formula; case; functional; remark; result
GaN(0001) with 0.75 ML OH + 0.25 ML H2O on the surface Ga atoms; reaction O-H* + MoF6 → O-MoF5* + HF, slab cell with a surface area of 1.05 nm²; r2SCAN+rVV10; "the polar slab has an unscreened field; the slab has a lower form"; "H-F distance at the transition state (a bond that the reaction forms) 1.05 Å; Mo-O distance at the transition state (a bond that the reaction forms) 1.79 Å; O-H distance at the transition state (a bond that the reaction breaks) 1.30 Å; Mo-F distance at the transition state (a bond that the reaction breaks) 2.92 Å; lower bound on the transition state's imaginary frequency 95 cm-1; zero-point correction to the transition-state energy (relative to the separated reactants) 0.01 eV"
Cu2O(100) bearing 5.6 bridging OH per nm², as a model of copper's native oxide, with the product of WF6 reacting at O-H* to give O-WF5* and HF; reaction WF5* + H2 → WHF4* + HF, slab cell with a surface area of 1.43 nm²; r2SCAN+rVV10; -; "H-F distance at the transition state (a bond that the reaction forms) 1.10 Å; W-H distance at the transition state (a bond that the reaction forms) 1.84 Å; H-H distance at the transition state (a bond that the reaction breaks) 1.06 Å; W-F distance at the transition state (a bond that the reaction breaks) 2.29 Å; lower bound on the transition state's imaginary frequency 386 cm-1; zero-point correction to the transition-state energy (relative to the separated reactants) 0.13 eV"
amorphous Al2O3 with 7.2 OH per nm², carrying the product of O-H* + MoOF4 → O-MoOF3* + HF; reaction MoOF3* + H2 → MoHOF2* + HF, 1.11 nm² cell; r2SCAN+rVV10; "one patch of a glass that a learned potential made; the slab has a lower form"; "H-F distance at the transition state (a bond that the reaction forms) 1.15 Å; Mo-H distance at the transition state (a bond that the reaction forms) 1.92 Å; H-H distance at the transition state (a bond that the reaction breaks) 1.01 Å; Mo-F distance at the transition state (a bond that the reaction breaks) 2.46 Å; lower bound on the transition state's imaginary frequency 481 cm-1; zero-point correction to the transition-state energy (relative to the separated reactants) 0.12 eV"